Calculations on CoInSn (F-43m) with PET-OMat-S (machine-learned potential) yield a modulus of rigidity (Hill average) of 34.79 GPa, a VRH-averaged elastic modulus E of 92.26 GPa, a C11 of 140.0 GPa, a C12 of 62.69 GPa, a C44 of 32.42 GPa and a polycrystalline Poisson's ratio ν (Hill average) of 0.326.

Calculations on MnCo (P4/mmm) with SevenNet-0 (machine-learned potential) (remark: not the ground state) yield an energy relative to the CsCl-type phase of -23.87 meV per atom.

Calculations on MnIrPt6 (I4/mmm) (+1.2% biaxial strain in the (001) plane) with PET-OMat-S (machine-learned potential) yield a volume of 15 Å³/atom.

Calculations on TiGaCl6 (R-3) with SevenNet-0 (machine-learned potential) (remark: without LO-TO splitting) yield a highest phonon wavenumber at q = 0 (without LO–TO splitting) of 250 cm-1.

With r2SCAN, we obtain for BaCuTeO6 (P-31c) a theoretical density of 5.330 g cm⁻³, a mean nearest-neighbour distance of 2.010 Å, a unit-cell edge length a of 5.140 Å and a lattice constant c of 11.56 Å.

Calculations on Ga2AlP3 (F222) with PBEsol yield an E_form of -0.1 eV atom⁻¹.

Calculations on Y2Pd3ZnSi4 (P-4m2) with r2SCAN yield an E_form of -0.8 eV atom⁻¹.

With MACE-MPA-0 (machine-learned potential), we obtain for Zr3RuZn2 (I4/mmm) (I4/mmm order with 56% unlike pairs) a volume of 18 Å³/atom.

With MS1, we obtain for Ti2MoNi (P4/mmm) a volume of 15 Å³/atom.

With PBEsol, we obtain for CsTmS2 (R-3m) a volume of 28 Å³/atom.

With MACE-MPA-0 (machine-learned potential), we obtain for FeGa6Ge2 (P-62m) (remark: without LO-TO splitting) a highest phonon wavenumber at q = 0 (without LO–TO splitting) of 195 cm-1.

With WC, we obtain for LaLuAsBi (R3m) (on the lattice of LaLuSbBi) an electronic DOS in a window of about ±0.2 eV centered on the Fermi energy of 0.161 states/eV per atom and a mean Fermi velocity ⟨v_F⟩ of 5.062 10⁵ m/s.

With LDA, we obtain for LiIrF6 (R-3m) (remark: doubtful: it includes the strain energy of another functional's geometry) an E_form of -1.9 eV atom⁻¹.

Calculations on HfTa2C (Cmmm) (+3% uniaxial strain along [100]) with PET-MAD-S 1.6 (machine-learned potential) yield a volume of 16 Å³/atom.

Calculations on RbAlAsH (P63mc) with r2SCAN+D3(BJ) yield a calculated E_g of 2.4 eV.

With MACE-MPA-0 (machine-learned potential), we obtain for Ca2YSe3 (P-3m1) a modulus of rigidity (Hill average) of 36.30 GPa, a VRH-averaged elastic modulus E of 89.58 GPa, a C11 of 101.3 GPa, a C12 of 27.88 GPa, a C13 of 38.85 GPa and a C33 of 91.29 GPa.

With TPSS, we obtain for Hf2ZrSnO8 (P-42m) a calculated E_g of 4.0 eV.

With TASK, we obtain for NiTi (P31m) (+2% uniaxial strain along [0001]) a spin polarisation of the electronic states near the Fermi level of 24.27 % and a maximum site-projected spin moment of 0.321 μ_B.

With r2SCAN, we obtain for CrZn3 (I4/mmm) (spins ferromagnetic) a calculated E_g of 0.0 eV.

With BLYP, we obtain for L12 Ni3Fe (Pm-3m) a magnetization M of 1.2 μB/atom. In experiments on it, the saturation moment per atom is 1.2 μB (Cu3Au type, ordered, approximate).

With r2SCAN, we obtain for Ti5WMn4 (P4/mmm) a unit-cell edge length a of 2.971 Å, a lattice constant c of 15.40 Å, a theoretical density of 7.853 g cm⁻³, a mean nearest-neighbour distance of 2.567 Å, a shortest Ti–neighbor distance in the first coordination shell of 2.515 Å and a distance from titanium to the furthest atom in its first coordination sphere of 2.971 Å.

With HSE06, we obtain for Ag2CuF4 (Cmce) a maximum site-projected spin moment of 0.768 μ_B.

Calculations on Gd2BiO2 (I4/mmm) (+2% biaxial strain in the (001) plane, other dimensions held) with r2SCAN yield a magnetization M of 2.8 μB/atom.

Calculations on MgHgZn2TeSe3 (Cc) with PBEsol yield an E_form of -0.6 eV atom⁻¹.

With r2SCAN, we obtain for FeRh2Al3 (P4/mmm) (+3.6% shear strain between [100] and [001]) a mean nearest-neighbour distance of 2.483 Å, a shortest Fe–neighbor distance in the first coordination shell of 2.438 Å and a distance from iron to the furthest atom in its first coordination sphere of 2.490 Å.

With r2SCAN, we obtain for PtInPb (P4/nmm) (on the lattice of PtAlIn) an electronic DOS in a window of about ±0.2 eV centered on the Fermi energy of 0.291 states/eV per atom.

Calculations on Sc3Y2Ga2N7 (R3m) (on the lattice of Sc3In2Ga2N7) with HLE16 yield an electron effective mass of 0.44 m₀.

Calculations on Ce2FeGe4 (Amm2) (+2% uniaxial strain along [100]) with GAM yield an electronic DOS in a window of about ±0.2 eV centered on the Fermi energy of 2.615 states/eV per atom, a spin polarisation of the electronic states near the Fermi level of 58.51 % and a maximum site-projected spin moment of 1.695 μ_B.

Calculations on La4Zn3 (R-3) with r2SCAN yield a C33 of 70.42 GPa, a C44 of 12.07 GPa, a polycrystalline Poisson's ratio ν (Hill average) of 0.352, a longitudinal wave velocity of the polycrystalline aggregate of 3.087 km/s, a S-wave velocity of the polycrystalline material of 1.474 km/s and a Debye temperature (elastic) of 163.8 K.

With LDA, we obtain for Mg4Ag2Au4InHg (P2/m) a calculated E_g of 0.0 eV.

With HSE06, we obtain for AgAlSiTe2Se2 (C2) (C2 order with 100% unlike pairs) a volume of 28 Å³/atom.

With PBEsol+SOC, we obtain for Ag2CoNiAl4 (P4mm) an electronic DOS in a window of about ±0.2 eV centered on the Fermi energy of 0.321 states/eV per atom, a maximum site-projected spin moment of 0.508 μ_B and a magnitude of the largest atomic orbital magnetic moment of 0.021 μ_B.